First-principles data

dielectric-dependent range-separated hybrid r2SCAN gives substitutional C at one Te site next to a vacant Te site in the same Te plane of freestanding single-layer 2H-MoTe2 a charge state with the lowest formation energy at midgap E_F of 0.00 e, a highest accessible stable charge state q of 1 e and a minimum stable charge state of -1 e. PBEsol ΔSCF on r2SCAN+rVV10 geometries gives a C atom (bonded to H, O and 2 C) of intact adsorbed AlMe2(OiPr) on bare, unpassivated (-111) surface of the monoclinic polymorph of ZrO2 (at a coverage of 0.75/nm²) (remark: not checked against measurements) a ΔBE(C 1s) vs. C bonded to H, O and 2 C in AlMe2(OiPr)(g) of -0.38 eV. harmonic transition-state theory on r2SCAN+rVV10//rev-vdW-DF2 gives the reaction Al(C2H5)(dmap)* → Al(C2H5)* + dmap* on Al/Cu-terminated θ-CuAl2(101) (dmap: 1-dimethylamino-2-propoxide) (remark: the same calculation in rev-vdW-DF2 missed its lab check on barriers) a log10 of the forward rate constant in s⁻¹ at 200 °C of -2.4, a log10 of the forward rate constant in s⁻¹ at 300 °C of 0.4, a log10 of the forward rate constant in s⁻¹ at 400 °C of 2.5 and a log10 k_b (s⁻¹ per site, unit coverages) at 300 °C of 4.7. HSE06 on r2SCAN geometries gives an H atom (neighbours Ga at 1.67 Å (which has 3 O), In at 1.82 Å (3 O); nearest O at 2.62 and 2.67 Å) at an O vacancy holding one H (charge +1; as H on metal; the missing O was bonded to 2 In and 1 Ga; nearest metals Ga at 1.9 Å, In at 1.9 Å, In at 2.5 Å, Ga at 2.9 Å and Zn at 3.0 Å) in amorphous InGaZnO_x (In/Ga/Zn molar ratio 2/3/1) (remark: such values missed their lab check, which had only other elements; a learned potential made the glass) a ²H quadrupole coupling constant C_Q of 0.100 MHz and an asymmetry parameter of the nuclear quadrupole interaction of 0.09. r2SCAN+rVV10//rev-vdW-DF2 predicts that the reaction Ru(dmpd)2* + O* → Ru(CH3C(CH2)CC(CH2)CH3)(dmpd)* + OH* on Ru(10-11) (dmpd: 2,4-dimethylpentadienyl) (remark: this method puts whole depositions too far uphill; close to its periodic image, so may depend on the cell's size) has a reaction energy for separately adsorbed reactants and products of -3.30 eV. r2SCAN gives titanium(IV) oxide (space group P42/mnm, tetragonal) (rutile-type structure, uniaxial tension along [100], other stresses relaxed) (remark: past the first instability in r2SCAN) a transverse strain ε_[010] under an applied tensile strain of 2.5% of -1.5 %, a transverse strain ε_[010] under an applied tensile strain of 5% of -2.9 %, a transverse strain ε_[010] under an applied tensile strain of 7.5% of -4.1 %, a transverse strain ε_[010] under an applied tensile strain of 10% of -5.2 %, a transverse strain ε_[010] under an applied tensile strain of 12.5% of -6.1 % and a transverse strain ε_[010] under an applied tensile strain of 15% of -6.9 %. RPBE on rescaled r2SCAN geometries predicts that an unsupported (001) film with a thickness of 5.38 nm, made of zirconium trialuminide (space group I4/mmm, tetragonal) (37-atomic-layer D023 slab, both terminations Al, each cut 2.14 Å above the adjacent Al/Zr layer below it, 300 K, in-plane current along [010]) (remark: not checked against measurements) has a ballistic conductance per unit width of 30.2 G₀/nm, a conductance per unit cross-section in the ballistic limit of 0.430 ×10¹⁵ S/m², a ballistic conductance per unit area relative to bulk of 1.01 and a conductivity normalised by its bulk value at the same constant τ of 0.942. r2SCAN molecular dynamics predicts that one impact of a neutral 50 eV Ar atom on Si3N4 (amorphous, with F and NH, rearranged) (θ = 30°, impact parameters 0.63 Å to N at 1.0 Å below the top and 1.27 Å to H at 0.8 Å below the top, T = 0 K, depth z positive into the slab from the highest host atom, z < 0 above it) (remark: the slab is thin for this impact; one trajectory, not a mean; a learned potential made the glass) has a depth of the incident particle at 0.8 fs of -3.24 Å, a depth of the incident particle at 5 fs of -2.68 Å, a depth of the incident particle at 9.2 fs of -2.12 Å, a depth of the incident particle at 13.4 fs of -1.56 Å, a depth of the incident particle at 17.7 fs of -1.01 Å and a depth of the incident particle at 22.2 fs of -0.48 Å. PBEsol at r2SCAN's lattice gives the Mg(Ga)-Mn(Ga) complex in hexagonal gallium mononitride (charge -1, Cs symmetry, local vibrational mode: the highest of 4, mainly a stretch of N-Mg, in a phonon gap) (remark: its lab check passed, but had no case like this) a vibrational frequency in the harmonic approximation of 479 cm^-1. r2SCAN + one-dimensional multiphonon theory with HSE06 coupling gives Cr(B) in c-boron nitride (overall spin moment 4 μB when the defect charge is -1, 5 μB when it is -2) (remark: such values missed their lab check badly, and real capture can be far faster) an electron capture cross section by direct multiphonon emission at 300 K for the defect in charge state -1 of 1.1e-18 cm². HSE06 on r2SCAN geometries gives a Zn atom (with a share of the trapped electrons; neighbours O at 2.01, 2.05 and 2.09 Å; nearest metal In at 2.77 Å; 3.52 Å from the defect) at interstitial H (charge -1; as a hydroxyl; nearest metals Zn at 2.5 Å, In at 2.5 Å, Zn at 2.5 Å, Zn at 2.6 Å and In at 2.7 Å) in amorphous InGaZnO_x (In/Ga/Zn molar ratio 2/1/3) (remark: such values missed their lab check; a learned potential made the glass; it may ionize in a larger cell; metals trap two of the electrons, and in HSE06 such forms are almost never as stable as charge +1) a QCC C_Q for Zn-67 of 9.4 MHz and an asymmetry parameter of the nuclear quadrupole interaction of 0.66. ωB97X-D3(BJ) predicts that the gas-phase oxygen atom transfer reaction RhH(PF3)3 + N2O → RhH(O)(PF3)3 + N2 has a transition-state entropy at 298 K and 1 bar relative to the separated reactants, triplet path, step 2 of 2 of -129.8 J/(mol K) and a ΔZPE‡ of step 2 of 2, triplet, vs. separated reactants of -6.6 kJ/mol. r2SCAN+rVV10//rev-vdW-DF2 predicts that Al–Cl bond cleavage (Al(N(CH3)2)3Cl* → Al(N(CH3)2)3* + Cl*) on the Al/Ru termination of RuAl(110) (remark: this method puts whole depositions too far uphill; the slab's lower magnetic state isn't used) has a reaction energy for separately adsorbed reactants and products of -0.34 eV. r2SCAN+rVV10 predicts that the band of the Ge-H stretch of GeH bonded to Ge and two Si (one mode per cell) at the reacting site before the step O-H* + MoO2Cl2 → O-MoO2Cl* + HCl on Si0.5Ge0.5(100), with OH on each dimer's Si and H on its Ge, on alternate sides of the row (1.2 nm² cell) (remark: one random arrangement of the alloy) has a vibrational frequency in the harmonic approximation of 2035 cm^-1, a Morse-estimated fundamental ν_01 of 1954 cm^-1 and an ω_harm (D in place of H) of 1449 cm^-1. r2SCAN+rVV10 on rescaled r2SCAN geometries predicts that interstitial F in V (space group Im-3m) (under 1 bar of F2, if no compound forms) (remark: not checked against measurements; run without spin, though r2SCAN would give the crystal moments; beyond the dilute limit, so only a formal value) has a log₁₀ c_eq (dissolved F atoms per host atom, T = 100 °C) of 30.7, a log₁₀ c_eq (dissolved F atoms per host atom, T = 400 °C) of 15.3 and a log₁₀ c_eq (dissolved F atoms per host atom, T = 800 °C) of 8.2. HSE06 ΔSCF on r2SCAN+rVV10 geometries gives an F atom (bonded to C; F-C 1.32 Å; one of 2 alike) of intact adsorbed hexafluoroacetylacetone (enol) on monoclinic HfO2(001) hydroxylated to 7.6 bridged OH groups/nm² (at a coverage of 0.95/nm²) (remark: its lab check passed, but had no case like this; at best metastable, as a reacted form is lower) a F 1s BE (vs. E_vac of the adsorbate-free surface, one-point calibration to experiment) of 693.68 eV.